In6GaP7 in R3m
functional: GFN1-xTB (tight binding)
C44: 23.74 GPa
Poisson's ratio (Voigt–Reuss–Hill average): 0.330
empirically estimated Vickers hardness: 3.992 GPa
longitudinal wave speed cL in a polycrystal: 4.824 km/s
polycrystalline shear wave velocity: 2.432 km/s
Debye temperature derived from elastic moduli: 274.5 K

Au4Al5Zn3 in P-42m
functional: PET-OMat-S (machine-learned potential)
C44: 5.72 GPa
Poisson's ratio (Voigt–Reuss–Hill average): 0.455
longitudinal wave speed cL in a polycrystal: 3.431 km/s
polycrystalline shear wave velocity: 0.982 km/s
Debye temperature derived from elastic moduli: 125.5 K